Within hybrid DFT (HSE06), a Ca interstitial in Si (most favourable atomic arrangement for each defect charge) is found to have a change in formation energy at a hydrostatic volume change of -1.5% (charge +1, Fermi level at the valence band top) of 197 meV, a change in formation energy at a hydrostatic volume change of +1.5% (charge +1, Fermi level at the valence band top) of -191 meV, a change in formation energy at -2% biaxial strain in the (001) plane in the most favourable orientation (charge +1, Fermi level at the valence band top) of 360 meV, a change in formation energy at +2% biaxial strain in the (001) plane in the most favourable orientation (charge +1, Fermi level at the valence band top) of -279 meV, a change in formation energy at -1% strain under uniaxial stress along [110] in the most favourable orientation (charge +1, Fermi level at the valence band top) of 136 meV and a change in formation energy at +1% strain under uniaxial stress along [110] in the most favourable orientation (charge +1, Fermi level at the valence band top) of -75 meV. Within r²SCAN+rVV10, the band of the antisymmetric N-C stretch of CH3 bonded to N (mixed with the skeletal bend at Al bonded to N and three O; one mode per cell) at the reacting site after the step SiMe3(NMe2) → SiMe3* + NMe2* on adsorbate-free (0001) surface of the α polymorph of Al2O3 (cell area 1.4 nm²) (remark: such values missed their lab check in r2SCAN+rVV10; the product may have lower forms) is found to have a harmonic wavenumber of 1176 cm-1 and a harmonic wavenumber with D in place of H of 1173 cm-1.